Simulation summary

Q: What does PBEsol give for the band of the Si-O stretch of OH bonded to Si (the lower in wavenumber of 2 such; one mode per cell) on α-quartz SiO2(0001) with 9.7 geminal silanols per nm² (1.4 nm² cell)?
A: The average length of the bonds undergoing the stretching vibration is 1.648 angstrom.